{"compound": "Sc5Ge4", "space_group": "C2/m", "method": "r2SCAN", "mean Sc Bader volume [Å^3]": 12.8, "mean Ge Bader volume [Å^3]": 28.3}
{"compound": "Sr2AuAl4Si3", "space_group": "P-4m2", "method": "r2SCAN", "average interband ε₂ between 800 and 2500 nm": 28}